DFT results

At the MS0 level, a (110) film of LaY4Au5 (about 10 Å thick) shows a WF of 3.2 eV. According to OFR2, NiCuMg2Ge2(010) (#72) (18.5-Å-thick slab) has a WF of 3.7 eV.